{"compound": "CuGaCl4", "space_group": "P-42c", "method": "r2SCAN+D4", "shear modulus [GPa]": 9, "Young's modulus (Y) [GPa]": 22}
{"compound": "AgBi5S8", "space_group": "No. 12", "method": "r2SCAN meta-GGA", "shear modulus [GPa]": 18, "Young's modulus (Y) [GPa]": 48}
{"compound": "Ag4HgP12", "space_group": "No. 14", "method": "r2SCAN meta-GGA", "shear modulus [GPa]": 31, "Young's modulus (Y) [GPa]": 80}
{"compound": "ThSn6Ru4Te6", "space_group": "R-3", "method": "GGA-PBEsol", "shear modulus [GPa]": 54, "Young's modulus (Y) [GPa]": 135}